DFT results

1. SrB4S7 in Pmn21: DFT (r2SCAN) elastic constant (C44) 46.0 GPa, elastic constant (C55) 56.0 GPa, elastic constant (C66) 54.9 GPa
2. TiPu2K2S6 in C2/m: r2SCAN+rVV10 volume 26.4 Å³/atom
3. Ta2C in Pnma: DFT (r2SCAN) states at the Fermi level per eV per atom of its element (Ta 5d) 0.24, states at the Fermi level per eV per atom of its element (C 2p) 0.026
4. SnIn2 in C2/m: DFT (r2SCAN) states at the Fermi level 0.44 per eV per atom